| crystal | space group | system | method | hole mass (harmonic mean over directions) [m_e] |
|---|---|---|---|---|
| MoMgN2 | P6_3/mmc | biaxial ε∥ = +1.5%, (0001) plane | DFT-r2SCAN | 0.394 |